Calculated properties

Formula, Symmetry, Case, Method, Intraband plasma energy ħω_p [eV]
Pt2PdSi, Cmcm, -, "r²SCAN, from the optical spectrum", 5.32
Hf2ZnN3, R3m, "wavelength: 633, thickness: 10", "PBEsol, from the optical spectrum", 4.18
LuGaH, Cmcm, -, "r²SCAN+rVV10, from the optical spectrum", 5.25
Zr2InNS2, R-3m, -, "r²SCAN+rVV10, from the optical spectrum", 4.55
InLiI, Cmcm, -, "r²SCAN+rVV10, from the optical spectrum", 5.07
RuYAsO, P4/nmm, "wavelength: 633, thickness: 10", "r²SCAN, from the optical spectrum", 2.81
hexagonal PdTe, -, "wavelength: 633, thickness: 10", "r²SCAN+rVV10, from the optical spectrum", 5.77
Pb2Al6Mg3C5, P-3m1, "wavelength: 633, thickness: 10", "r²SCAN+rVV10, from the optical spectrum", 5.07
ThSbTe, P4/nmm, -, "r²SCAN+D4, from the optical spectrum", 4.19
CoTaSi, Pnma, -, "r²SCAN+rVV10, from the optical spectrum", 1.53
Ir2YSi2, I4/mmm, -, "r²SCAN+rVV10, from the optical spectrum", 4.50
Nb3KO7, I-4m2, "wavelength: 633, thickness: 200", "PBEsol, from the optical spectrum", 3.78
SnSb, P-3m1, -, "r²SCAN+rVV10, from the optical spectrum", 5.35
AlCu3Li4P4, P-43m, -, "r²SCAN, from the optical spectrum", 3.83
Cd2PdCa, Pnma, -, "r²SCAN, from the optical spectrum", 4.23
CuPd2CaAs, P4/nmm, -, "r²SCAN+rVV10, from the optical spectrum", 2.74
Sc2HfSe4, Cmmm, "wavelength: 633, thickness: 200", "PBEsol, from the optical spectrum", 4.25
NbTiB2Cl2, P3m1, "wavelength: 633, thickness: 10", "PBEsol, from the optical spectrum", 3.81
NiAuSb2, P-3m1, -, "r²SCAN, from the optical spectrum", 5.97
Hg2SrNa, Fm-3m, -, "r²SCAN, from the optical spectrum", 5.81
Cd5Ba, P6/mmm, "wavelength: 250, thickness: 10", "PBEsol, from the optical spectrum", 5.03
NiMgAs, Pnma, -, "r²SCAN, from the optical spectrum", 3.82
Zr3O, P6322, "wavelength: 633, thickness: 10", "r²SCAN, from the optical spectrum", 2.44
Sn4ZnRu, I4/mcm, -, "r²SCAN, from the optical spectrum", 2.24